{"compound": "distorted cubic TaN(100) without adsorbates", "system": "N atom (in C6H18N3Sn; bonded to 2 C and Sn, and to Ta of the surface; one of 2 alike) of reacted Sn(NMe2)4 (split into C6H18N3Sn (on Ta) and C2H6N (on Ta)), areal coverage of 0.65 per square nanometer", "method": "RPBE ΔSCF on r2SCAN+rVV10 geometries", "remark": "not checked against measurements; the thin slab distorts; the surface is metastable, as it has a lower form; the slab is probably too thin, so it may be 0.4 eV off; other products may be lower", "vacuum-referenced N 1s binding-energy shift (using the adsorbate-free surface work function) relative to N bonded to 2 C and Sn in gaseous Sn(NMe2)4 [eV]": -0.96}
{"compound": "Mo(110) surface with a 1/2 ML (2×1) oxygen overlayer in threefold sites", "system": "N atom (in C6H14N; bonded to 2 C, and to 2 Mo of the surface) of the adsorbed product of the step SiH3(NiPr2) → SiH3* + NiPr2*, areal coverage of 0.89 per square nanometer", "method": "PBEsol ΔSCF on r2SCAN+rVV10 geometries", "remark": "not checked against measurements; the product may have lower forms", "ΔBE(N 1s) vs. N bonded to 2 C and Si in SiH3(NiPr2)(g) (adsorbate-free surface work function added) [eV]": -0.66}
{"compound": "h-boron nitride", "system": "defect pair of an Al substitutional on B and a B antisite on the N site, at the measured lattice, charge +2, atom: N with 4 B at 1.54 to 1.63 Å, 1.6 Å from the defect", "method": "r2SCAN ΔSCF", "remark": "such values missed their lab check", "change in nitrogen 1s binding energy from its perfect-crystal value [eV]": 3.09, "initial-state component of the nitrogen 1s XPS chemical shift, referenced to the defect-free host [eV]": 3.31, "final-state term of the N 1s CLS (referenced to the defect-free bulk) [eV]": -0.22}
{"compound": "Ir(111), with a quarter layer of O in fcc hollows (2×2)", "system": "N atom (bonded to 2 C and Zr; N-C 1.37 to 1.45 Å, N-Zr 2.15 Å; one of 2 alike) of intact adsorbed ZrCp(NMe2)3, coverage 0.98 per nm²", "method": "RPBE ΔSCF on r2SCAN+rVV10 geometries", "remark": "not checked against measurements", "core-level N 1s binding-energy shift (relative to N bonded to 2 C and Zr in gaseous ZrCp(NMe2)3, a mean over 3 such atoms, after adding the adsorbate-free surface's work function) [eV]": 0.15}
{"compound": "Si0.5Ge0.5(100)-(2×1), with one Cl on each dimer atom", "system": "N atom (bonded to 3 H, and to Si of the surface; donating 2 H bonds to Cl) of intact adsorbed NH3, coverage 0.82 per nm²", "method": "r2SCAN ΔSCF on r2SCAN+rVV10 geometries", "remark": "not checked against measurements; one random arrangement of the alloy", "shift in N 1s core ionisation energy relative to nitrogen attached to 3 H in NH3 gas [eV]": 0.12, "ΔBE_initial(N 1s) vs. N bonded to 3 H in NH3(g) [eV]": 3.33, "core-hole screening part of the N 1s CLS relative to N coordinated to 3 H in an isolated NH3 molecule [eV]": -3.21}
{"compound": "hydroxylated (0001) surface of wurtzite ZnO with 5.6 bridging OH groups per nm²", "system": "N atom (in C8H24N4Ta; bonded to 2 C and Ta; N-C 1.44 to 1.46 Å, N-Ta 2.10 Å; one of 2 alike) of the adsorbed product of the step O-H* + Ta(NMe2)5 → O-Ta(NMe2)4* + HNMe2, areal coverage of 0.92 per square nanometer", "method": "HSE06 ΔSCF on r2SCAN+rVV10 geometries", "remark": "not checked against measurements; the slab has an unscreened polarization field; the product may have lower forms", "N 1s BE shift, ref. N bonded to 2 C and Ta in gaseous Ta(NMe2)5, averaged over 5 such atoms [eV]": -2.69}
{"compound": "bare monoclinic ZrO2(-111)", "system": "N atom (in C9H24HfN3; bonded to 2 C and Hf, and to Zr of the surface; one of 2 alike) of the adsorbed product of the step Hf(NEtMe)4 → Hf(NEtMe)3* + NEtMe*, coverage 0.75 per nm²", "method": "PBEsol ΔSCF on r2SCAN+rVV10 geometries", "remark": "not checked against measurements; the product may have lower forms", "E_B(N 1s) − E_B(N 1s of N bonded to 2 C and one Hf in gaseous TEMAH) [eV]": 0.18}
{"compound": "hydrogen-free diamond(100) (2×1) symmetric-dimer surface", "system": "N atom (in C4H12NSi; bonded to 2 C and Si) of reacted SiMe3(NMe2) (split into C4H12NSi (on C) and CH3 (on C)), areal coverage of 0.99 per square nanometer", "method": "HSE06 ΔSCF on r2SCAN+rVV10 geometries", "remark": "not checked against measurements; other products may be lower", "N 1s binding energy shift vs. N bound to 2 C and Si in gas-phase DMATMS [eV]": 0.27}
{"compound": "p(2×2) asymmetric-dimer reconstruction of clean Ge(100)", "system": "N atom (bonded to 2 C and Ti; one of 2 alike) of intact adsorbed Ti(NMe2)4, areal coverage of 0.78 per square nanometer", "method": "PBEsol ΔSCF on r2SCAN+rVV10 geometries", "remark": "not checked against measurements; less sure, as electrons probably drifted into a level that the hole pulls down", "ΔE_B(N 1s) relative to N bound to 2 C and Ti in TDMAT vapor [eV]": 0.08}
{"compound": "wurtzite aluminium nitride", "space_group": "P6_3mc, hexagonal", "system": "defect pair of a Ga substitutional on Al and a Sc substitutional on Al, charge 0, atom: N with 2 Al at 1.87 Å, 1 Ga at 1.93 Å and 1 Sc at 2.07 Å, 1.9 Å from the defect", "method": "PBEsol ΔSCF on r2SCAN geometries", "remark": "such values missed their lab check", "change in nitrogen 1s binding energy from its perfect-crystal value [eV]": -0.17}
{"compound": "bare zinc-blende ZnS(110)", "system": "N atom (bonded to 2 C and Si, and to Zn of the surface) of intact adsorbed SiMe3(NMe2), areal coverage of 0.82 per square nanometer", "method": "r2SCAN ΔSCF on r2SCAN+rVV10 geometries", "remark": "not checked against measurements", "N 1s binding energy shift vs. N bound to 2 C and Si in gas-phase DMATMS [eV]": 0.84, "initial-state N 1s CLS (ref.: N bonded to 2 C and Si in gas-phase DMATMS) [eV]": 2.45, "N 1s final-state shift relative to N bonded to 2 C and Si in gas-phase DMATMS [eV]": -1.61}
{"compound": "hydroxylated α-cristobalite SiO2(101) (single silanols, 4.9 OH/nm²)", "system": "N atom (in C12H30HfN3; bonded to 2 C and Hf; one of 3 alike) of the adsorbed product of the step O-H* + Hf(NEt2)4 → O-Hf(NEt2)3* + HNEt2, areal coverage of 0.61 per square nanometer", "method": "PBEsol ΔSCF on r2SCAN+rVV10 geometries", "remark": "not checked against measurements; the product may have lower forms", "N 1s binding energy shift with respect to N bonded to 2 C and Hf in gas-phase tetrakis(diethylamido)hafnium [eV]": 0.21}
{"compound": "bare NiSi(010), in the setting Pnma, whose b is the shortest axis", "system": "N atom (in C6H18N3Sn; bonded to 2 C and Sn) of reacted Sn(NMe2)4 (split into C6H18N3Sn (on Ni and Si) and C2H6N (on Si)), coverage 0.44 per nm²", "method": "RPBE ΔSCF on r2SCAN+rVV10 geometries", "remark": "not checked against measurements; the thin slab distorts; the surface is metastable, as it has a lower form; other products may be lower; a charge-transfer final state, so the main line may lie higher", "vacuum-referenced N 1s binding-energy shift (using the adsorbate-free surface work function) relative to N bonded to 2 C and Sn in gaseous Sn(NMe2)4 [eV]": -0.79}
{"compound": "Si(100)-(2×1) with one OH and one H coadsorbed on each dimer in a non-alternating arrangement along the row", "system": "N atom (in a molecule with no bond to the surface; bonded to 2 C and Hf; one of 3 alike) of intact adsorbed HfCp(NMe2)3, areal coverage of 0.85 per square nanometer", "method": "PBEsol ΔSCF on r2SCAN+rVV10 geometries", "remark": "not checked against measurements; the surface is metastable, as it has a lower form", "nitrogen 1s core-electron binding-energy shift relative to N bonded to 2 C and Hf in gaseous HfCp(NMe2)3, averaged over 3 such atoms [eV]": 0.03}
{"compound": "bare Pt(111)", "system": "N atom (in FN; bonded to F, and to Pt of the surface) of reacted NF3 (split into FN (on Pt) and 2 × F (on Pt)), coverage 0.94 per nm²", "method": "RPBE ΔSCF on r2SCAN+rVV10 geometries", "remark": "not checked against measurements; other products may be lower", "work-function-corrected N 1s binding energy shift vs. N with 3 bonded F neighbours in NF3 vapour (Φ of the adsorbate-free surface added) [eV]": -10.11}
{"compound": "commensurately strained Al0.25Ga0.75N on (0001) GaN", "system": "N atom (bonded to 1 Al at 1.92 Å and 3 Ga at 1.94 to 1.97 Å; 3.2 Å from the defect's centre; 1.0 Å into the Al0.25Ga0.75N from the interface at the Ga face (0001) of GaN) at an N vacancy (charge +1; 1.6 Å into the GaN from the interface at the Ga face (0001) of GaN) in a stack", "method": "PBEsol ΔSCF on HSE06 geometries", "remark": "atoms' shifts narrowly missed their lab check; one small model of the interface; the alloy is an ordered stand-in; includes this model's interface dipole", "shift in the nitrogen 1s core-electron binding energy from its mean inside the pristine GaN [eV]": 0.33, "ΔE_init(N 1s) relative to the mean binding energy inside defect-free GaN [eV]": 0.35, "total N 1s BE shift minus its initial-state part (ref. mean line inside defect-free GaN) [eV]": -0.02}
{"compound": "bare (010) face of beta-Ga2O3", "system": "N atom (bonded to 2 C and Hf, and to Ga of the surface; N-C 1.47 to 1.48 Å, N-Hf 2.51 Å, N-surface Ga 1.94 Å; one of 2 alike) of intact adsorbed HfCp(NMe2)3, areal coverage of 0.73 per square nanometer", "method": "r2SCAN ΔSCF on r2SCAN+rVV10 geometries", "remark": "not checked against measurements; the surface is metastable, as it has a lower form; partly dissociated, with a bond stretched by over 18%; a bond of the surface opens", "nitrogen 1s core-electron binding-energy shift relative to N bonded to 2 C and Hf in gaseous HfCp(NMe2)3, averaged over 3 such atoms [eV]": 1.53, "initial-state N 1s chemical shift relative to N bonded to 2 C and Hf in gaseous HfCp(NMe2)3, averaged over 3 such sites [eV]": 2.56, "screening part of the nitrogen 1s chemical shift, ref. N bound to 2 C and Hf in gaseous (C5H5)Hf(NMe2)3, averaged over 3 such atoms [eV]": -1.03}
{"compound": "wurtzite GaN", "space_group": "P63mc", "system": "Ca on Ga's site next to a vacancy of N, charge +2, atom: N with 3 Ga at 1.90 Å and 1 Ca at 2.22 Å, 2.2 Å from the defect", "method": "HSE06 ΔSCF on r2SCAN geometries", "remark": "such values missed their lab check", "change in nitrogen 1s binding energy from its perfect-crystal value [eV]": -0.25}
{"compound": "bare rutile SnO2(110)", "system": "N atom (in C9H17HfN2; bonded to 2 C and Hf; N-C 1.41 to 1.44 Å, N-Hf 2.12 Å) of reacted HfCp(NMe2)3 (split into C9H17HfN2 (on O) and C2H6N (on Sn)), coverage 0.78 per nm²", "method": "r2SCAN ΔSCF on r2SCAN+rVV10 geometries", "remark": "not checked against measurements; other products may be lower", "nitrogen 1s core-electron binding-energy shift relative to N bonded to 2 C and Hf in gaseous HfCp(NMe2)3, averaged over 3 such atoms [eV]": 1.05, "initial-state N 1s chemical shift relative to N bonded to 2 C and Hf in gaseous HfCp(NMe2)3, averaged over 3 such sites [eV]": 2.51, "screening part of the nitrogen 1s chemical shift, ref. N bound to 2 C and Hf in gaseous (C5H5)Hf(NMe2)3, averaged over 3 such atoms [eV]": -1.46}
{"compound": "Si2N2O (disilicon dinitride oxide)", "space_group": "Cmc2_1, orthorhombic", "system": "defect pair of an O monovacancy and interstitial H, charge +1, atom: N with 3 Si at 1.69 to 1.75 Å, 2.6 Å from the defect", "method": "r2SCAN ΔSCF", "remark": "such values missed their lab check; the H fills the vacancy", "change in nitrogen 1s binding energy from its perfect-crystal value [eV]": 0.97, "initial-state component of the nitrogen 1s XPS chemical shift, referenced to the defect-free host [eV]": 1.13, "final-state term of the N 1s CLS (referenced to the defect-free bulk) [eV]": -0.16}
{"compound": "Si3N4 on the polar faces of Al0.25Ga0.75N", "system": "N atom (bonded to 2 Si at 1.72 to 1.76 Å and 1 Ga at 1.97 Å; 0.0 Å from the defect's centre; 1.3 Å into the amorphous Si3N4 from the interface at the metal face (0001) of Al0.25Ga0.75N) at an N dangling bond (backed by two Si and one Ga) (charge +1; 1.3 Å into the amorphous Si3N4 from the interface at the metal face (0001) of Al0.25Ga0.75N) in a stack", "method": "PBEsol ΔSCF on HSE06 geometries", "remark": "atoms' shifts narrowly missed their lab check; one small model of the interface; includes a wider rearrangement of the stack", "N 1s chemical shift relative to the same atom in the absence of the defect [eV]": -0.94, "N 1s binding-energy shift excluding final-state screening, vs. the same atom with no defect [eV]": -0.69, "N 1s chemical shift due to final-state effects, relative to the same atom in the defect-free system [eV]": -0.25}
{"compound": "bare hexagonal La2O3(0001)", "system": "N atom (bonded to 2 C and Hf, and to La of the surface; one of 3 alike) of intact adsorbed HfCp(NMe2)3, coverage 0.83 per nm²", "method": "r2SCAN ΔSCF on r2SCAN+rVV10 geometries", "remark": "not checked against measurements; a little less sure, as it converged slowly", "nitrogen 1s core-electron binding-energy shift relative to N bonded to 2 C and Hf in gaseous HfCp(NMe2)3, averaged over 3 such atoms [eV]": -0.42, "screening part of the nitrogen 1s chemical shift, ref. N bound to 2 C and Hf in gaseous (C5H5)Hf(NMe2)3, averaged over 3 such atoms [eV]": -0.97}
{"compound": "amorphous InGaZnO4 with 6.9 OH groups/nm²", "system": "N atom (in C12H33N4Zr; bonded to 2 C and Zr, and to Ga of the surface) of reacted Zr(NEtMe)4 (turned into C12H33N4Zr (with H from the slab, on Ga and O)), areal coverage of 0.43 per square nanometer", "method": "PBEsol ΔSCF on r2SCAN+rVV10 geometries", "remark": "not checked against measurements; one small patch, and a learned potential made the glass; the surface is metastable, as it has a lower form; other products may be lower", "N 1s BE shift (ref. N bonded to 2 C and Zr in TEMAZ gas) [eV]": 0.28}
{"compound": "pristine (001) facet of m-HfO2", "system": "N atom (bonded to 2 H and N, and to Hf of the surface; donating an H bond to O; one of 2 alike) of intact adsorbed N2H4, areal coverage of 0.95 per square nanometer", "method": "r2SCAN ΔSCF on r2SCAN+rVV10 geometries", "remark": "not checked against measurements; the surface is metastable, as it has a lower form", "N 1s binding energy minus that of N bonded to 2 H and N in gaseous N2H4 [eV]": 1.05, "initial-state contribution to the N 1s core-level shift relative to N bonded to 2 H and N in gas-phase N2H4 [eV]": 2.99, "core-hole screening contribution to the N 1s binding energy shift with respect to N bound to 2 H and another N in gaseous N2H4 [eV]": -1.94}
{"compound": "Si3N4 on Si(111)", "system": "N atom (bonded to 3 Si at 1.72 to 1.84 Å; 5.0 Å from the defect's centre; 2.9 Å into the amorphous Si3N4 from the other interface) at an N vacancy (charge +1; 4.2 Å into the amorphous Si3N4 from the interface) in a stack", "method": "HSE06 ΔSCF", "remark": "atoms' shifts narrowly missed their lab check; one small model of the interface; atoms move off their sites", "N 1s chemical shift relative to the same atom in the absence of the defect [eV]": 3.71}
{"compound": "Si3N4 on polar GaN surfaces", "system": "N atom (bonded to 4 Ga at 1.92 to 1.97 Å; 3.2 Å from the defect's centre; 6.0 Å into the GaN from the interface at the N face (000-1) of GaN) at an N vacancy (charge +1; 6.0 Å into the GaN from the interface at the N face (000-1) of GaN) in a stack", "method": "HSE06 ΔSCF", "remark": "atoms' shifts narrowly missed their lab check; one small model of the interface", "shift in the nitrogen 1s core-electron binding energy from its mean inside the pristine GaN [eV]": 0.44}
{"compound": "hydroxyl-covered (0001) face of alpha-Al2O3 bearing 15.3 bridged OH groups per square nanometre", "system": "N atom (bonded to 2 C and Ga; accepting an H bond from O; one of 3 alike) of intact adsorbed Ga(NMe2)3, areal coverage of 0.73 per square nanometer", "method": "PBEsol ΔSCF on r2SCAN+rVV10 geometries", "remark": "not checked against measurements", "core-level N 1s binding-energy shift (relative to N bonded to 2 C and Ga in gaseous Ga(NMe2)3) [eV]": -1.24}
{"compound": "rhombohedral perovskite lanthanum aluminium oxide", "system": "defect pair of a Hf substitutional on Al and a N substitutional on O, charge +2, atom: N with 1 O at 1.55 Å, 1 Al at 1.91 Å, 1 Hf at 2.13 Å and 4 La at 2.48 to 3.31 Å, part of the defect", "method": "PBEsol ΔSCF on r2SCAN geometries", "remark": "such values missed their lab check", "N 1s XPS chemical shift vs. N on the O site (q = -1) [eV]": 3.53}
{"compound": "Ru(0001)-(2×2) with 0.25 ML of O in hcp sites", "system": "N atom (in C8H20N2Si; bonded to H, C and Si, and to Ru of the surface) of reacted SiH2(NHtBu)2 (split into C8H20N2Si (on O and Ru) and 2 × H (on Ru)), areal coverage of 0.57 per square nanometer", "method": "r2SCAN ΔSCF on r2SCAN+rVV10 geometries", "remark": "not checked against measurements; other products may be lower", "core-level N 1s binding-energy shift (relative to N bonded to H, C and Si in gaseous SiH2(NHtBu)2, after adding the adsorbate-free surface's work function) [eV]": -0.06, "initial-state part of the N 1s shift (relative to N bonded to H, C and Si in gaseous SiH2(NHtBu)2, after adding the adsorbate-free surface's work function) [eV]": 2.60, "final-state (screening) part of the N 1s shift (relative to N bonded to H, C and Si in gaseous SiH2(NHtBu)2, after adding the adsorbate-free surface's work function) [eV]": -2.66}
{"compound": "β-trisilicon tetranitride", "space_group": "P6_3/m, hexagonal", "system": "defect pair of a Hf substitutional on Si and a N monovacancy, charge +3, on the N site with 3 Si at 1.73 Å, atom: N with 2 Si at 1.72 to 1.73 Å and 1 Hf at 1.98 Å, 2.0 Å from the defect", "method": "HSE06 ΔSCF on r2SCAN geometries", "remark": "such values missed their lab check", "N 1s XPS chemical shift vs. the equivalent site in the defect-free crystal [eV]": 0.82, "N 1s core-level binding energy shift relative to the average over N sites in the perfect crystal [eV]": 0.92}
{"compound": "Si4O5N2/Si(001)", "system": "N atom (bonded to 3 Si at 1.75 to 1.88 Å; 2.9 Å from the defect's centre; 2.0 Å into the amorphous Si4O5N2 from the interface) at an N vacancy (charge 0; spin moment 1 μB; 1.6 Å into the amorphous Si4O5N2 from the interface) in a stack", "method": "PBEsol ΔSCF on HSE06 geometries", "remark": "atoms' shifts narrowly missed their lab check; one small model of the interface; the mean of any spin-split line; the carrier is trapped on other atoms nearby", "N 1s chemical shift relative to the same atom in the absence of the defect [eV]": 0.07}
{"compound": "bare (110) face of InP", "system": "N atom (bonded to 2 C and Hf, and to In of the surface; one of 2 alike) of intact adsorbed Hf(NMe2)4, areal coverage of 0.68 per square nanometer", "method": "r2SCAN ΔSCF on r2SCAN+rVV10 geometries", "remark": "not checked against measurements", "N 1s XPS chemical shift vs. N bonded to 2 C and one Hf in gaseous tetrakis(dimethylamido)hafnium [eV]": 0.41, "initial-state contribution to the N 1s core-level shift relative to N bonded to 2 C and Hf in gas-phase Hf(NMe2)4 [eV]": 2.04, "final-state contribution to the N 1s binding energy shift relative to N bonded to 2 C and Hf in gas-phase Hf(NMe2)4 [eV]": -1.63}